DFT results

Sc3HfP4 in Cmmm by r2SCAN meta-GGA (remark: metallic, and in good metals electrons carry most of the heat) → Pugh's ratio B/G 1.42, longitudinal sound velocity 6.71 km/s, transverse sound velocity 4.05 km/s, mean sound velocity vm 4.47 km/s, Debye temperature TD 504 K, glass limit of κ_lat 1.2 W/mK